Simulation summary

* ZrSn2Se6 (zirconium tin selenide) (P-31m, #162): SCAN theoretical smallest direct gap 0.469 eV
* RbMg4As3 (P4/mmm), on the lattice of RbMg4Sb3: GGA-PBEsol theoretical smallest direct gap 0.942 eV
* Ca3Nb2O8 (calcium niobium oxide) (R-3m, #166): mBJ theoretical smallest direct gap 5.656 eV
* C14H8S6 (P21/c, #14), P = 2 GPa: r2SCAN+D3(BJ) theoretical smallest direct gap 1.269 eV
* RbAlP (rubidium aluminum phosphide) (C2/m, #12), [010] axis strained uniaxially by -1.6%: DD-r2SCANH theoretical smallest direct gap 2.037 eV
* Rb2TaNbO6 (rubidium tantalum niobium oxide) (Imm2, #44), under +2.25% shear between [010] and [100]: GGA-PBEsol theoretical smallest direct gap 2.059 eV
* AgH2OCl (Pmma, #51): r2SCAN+D4 theoretical smallest direct gap 2.047 eV
* Hg3Mg3SSe5 (P3m1, #156): vdW-DF-cx theoretical smallest direct gap 0.171 eV